Calculated properties

| formula | system | functional | peak n-type ZT at 600 K with the calculated lattice thermal conductivity |
|---|---|---|---|
| orthorhombic dicalcium stannide | temperature: 600 | derived from AMSET without the carriers' screening of phonons (r2SCAN's bands fitted to HSE06's, with spin-orbit coupling), and from the phonons' Boltzmann equation (r2SCAN) | 0.99 |